C₈H₁₀Br₂N₆Zn [P1̄] was studied in r²SCAN+rVV10, where its conduction-band effective mass equals 5.40 mₑ.

AgBSe₂ [Cc] was studied in DFT-r2SCAN, where its conduction-band effective mass equals 0.75 mₑ.

Within r²SCAN+rVV10, Bi₂CaTe₄ [R3̄m] is found to have a conduction-band effective mass of 0.23 mₑ.

Within r²SCAN+U, BaYFe2O5 [Pmma] is found to have a conduction-band effective mass of 1.20 mₑ.

Within DFT-r2SCAN, CsLiSnO3 [P21/m] is found to have a conduction-band effective mass of 0.43 mₑ.

Within r²SCAN+rVV10, AgFr₅O₂Te [P4/mmm] is found to have a conduction-band effective mass of 0.44 mₑ.

pyrostilpnite silver thioantimonite was studied in DFT-r2SCAN, where its conduction-band effective mass equals 0.61 mₑ.

barium molybdate [C2/m] was studied in DFT-r2SCAN, where its conduction-band effective mass equals 12.00 mₑ.

A-site-ordered spinel Cr₄InCuS₈ was studied in DFT-r2SCAN, where its conduction-band effective mass equals 0.92 mₑ.

Within r²SCAN+U, manganese gallate [Fd3̄m] is found to have a conduction-band effective mass of 0.30 mₑ.

AgI₂ [P1̄] was studied in r²SCAN+rVV10, where its conduction-band effective mass equals 0.37 mₑ.

CaZrV2O7 [C2] was studied in r²SCAN+U, where its conduction-band effective mass equals 2.40 mₑ.

Within r²SCAN+rVV10, TlRbCs₂Cl₄ [P2/m] is found to have a conduction-band effective mass of 0.71 mₑ.

Cs2NpAt6 [Fm-3m] was studied in r²SCAN+rVV10, where its conduction-band effective mass equals 4.40 mₑ.

Within r²SCAN+rVV10, ordered Rb₁.₅K₀.₅Po [P4̄m2] is found to have a conduction-band effective mass of 0.28 mₑ.

Within r²SCAN+rVV10, C₃H₈AgN₅O₂ [P2₁] is found to have a conduction-band effective mass of 11.00 mₑ.

Within r²SCAN+U, BaMoP₂O₈ [C2/m] is found to have a conduction-band effective mass of 8.80 mₑ.

Within DFT-r2SCAN, ordered Rb₁.₅Na₀.₅BeF₄ [P3̄m1] is found to have a conduction-band effective mass of 0.53 mₑ.

Within r²SCAN+rVV10, In₃ICl₂ [I4/mmm] is found to have a conduction-band effective mass of 0.36 mₑ.

Within r²SCAN+rVV10, CdTeAt [C2/m] is found to have a conduction-band effective mass of 0.22 mₑ.

Within r²SCAN+rVV10, cesium tetrathiotungstate [Pnma] is found to have a conduction-band effective mass of 1.60 mₑ.

YRb₃Cl₆ [C2/c] was studied in r²SCAN+rVV10, where its conduction-band effective mass equals 2.90 mₑ.

FeFrI₃ [C2/c] was studied in r²SCAN+U+rVV10, where its conduction-band effective mass equals 4.80 mₑ.

Within DFT-r2SCAN, AgBiO(SeO4) [C2/c] is found to have a conduction-band effective mass of 0.79 mₑ.

Within r²SCAN+U, HgV2(P2O7)2 [P-1] is found to have a conduction-band effective mass of 1.90 mₑ.

Within DFT-r2SCAN, K2Zn2O3 [P21/c] is found to have a conduction-band effective mass of 0.30 mₑ.

PuNaF₅ [P1̄] was studied in DFT-r2SCAN, where its conduction-band effective mass equals 24.00 mₑ.

OsHoSr₂O₆ [C2/m] was studied in DFT-r2SCAN, where its conduction-band effective mass equals 0.86 mₑ.

Within DFT-r2SCAN, SnMgF₄ [C2/c] is found to have a conduction-band effective mass of 0.61 mₑ.

Within r²SCAN+U, potassium hypomanganate [I4̄2m] is found to have a conduction-band effective mass of 6.10 mₑ.

Na3PSe3S [R3c] was studied in DFT-r2SCAN, where its conduction-band effective mass equals 0.61 mₑ.

Within DFT-r2SCAN, SrTi(BO3)2 [R-3] is found to have a conduction-band effective mass of 4.00 mₑ.